Calculated properties

According to r²SCAN, CuO (I41/a) has a DOS near E_F (about ±0.4 eV) of 0.444 states/eV per atom.
According to r²SCAN, ordered In0.2Al0.8P (Imm2, no. 44) (+4.5% shear strain between [100] and [001]) has a lowest Γ-point phonon frequency excluding acoustic modes (imaginary reported as negative) of 77.47 cm⁻¹, a relative permittivity ε_r (electronic contribution, averaged over directions) of 7.760 and a zero-frequency electronic refractive index (directional average) of 2.786.
At the MACE-MPA-0 (machine-learned potential) level, InLaSeS (Pm, no. 6) shows a Hill shear modulus of 21.37 GPa, an E_VRH of 55.05 GPa, a Hill-averaged Poisson ratio of 0.288, an aggregate compressional wave velocity V_P of 3.509 km s⁻¹, a polycrystalline shear wave velocity of 1.915 km s⁻¹ and a θ_D from elastic constants of 214.7 K.
At the rVV10 level, CBrN (Pmmn, no. 59) (at 6 GPa) shows a theoretical band-gap energy of 3.78 eV.
According to r²SCAN, ZnNiLa2 (Amm2, no. 38) (at 4.5 GPa) has a mean atomic volume of 23.2 Å³ per atom.
At the GGA-PBEsol level, Zn5MgTe6 (P3m1, no. 156) shows an electron band mass of 0.09 m_0.
At the HISS level, PtPd2MnO6 (Cmmm, no. 65) shows a maximum local spin moment of 4.498 Bohr magnetons.
At the SOGGA level, Sr5BaSSe3Te2 (Cm, no. 8) (-2.4% uniaxial strain along [100], other dimensions held) shows a ΔE vs. the undeformed cell of 5.901 meV/atom and a σ_uniaxial (tensile > 0) of -2.563 GPa.
According to GGA-PBEsol, Ga2InNAs2 (Imm2, no. 44) (+2.25% shear strain between [100] and [001]) (remark: without LO-TO splitting) has a highest-frequency Γ mode without LO–TO splitting of 434 cm⁻¹.
According to HSEsol, Hf2InC (hafnium indium carbide) (R3m, no. 160) has a theoretical band-gap energy of 0.00 eV. In experiments on Hf2InC (211 MAX phase, P63/mmc), the band gap is 0 eV (a metal, no gap).
At the GGA-PBEsol level, RbZnCdBO3Cl2 (R3) shows a mean atomic volume of 23.1 Å³ per atom.
According to HISS, ZnAu2 (Cmc2_1, no. 36) has a mean atomic volume of 16.8 Å³ per atom.
At the mBEEF level, CoMnLa2Si6 (Amm2, no. 38) shows a DOS near E_F (about ±0.4 eV) of 0.454 states/eV per atom.
At the PBEsol+D3(BJ) level, PbSn4 (I4/m, no. 87) shows a mean atomic volume of 26.0 Å³ per atom.
At the r²SCAN level, Ru3Hf5 (P4/mmm, no. 123) shows a mean atomic volume of 18.0 Å³ per atom.
At the LAK level, GaIrTiSc (P4mm, no. 99) shows a formation energy of -0.78 eV per atom.